DFT results

Compound	Symmetry	Case	Functional	Remark	Density of electronic states g(E) within roughly 0.4 eV on either side of the Fermi level [states/eV per atom]
MoNiAl4	I4/mmm	-	DFT (PBEsol)	doubtful	0.363
TiMoAl6	C2/m	neutral Mo-on-Al antisite (next to 8 Al, 2 Mo and 2 Ti), 24-atom cell	DFT (PBEsol)	-	0.424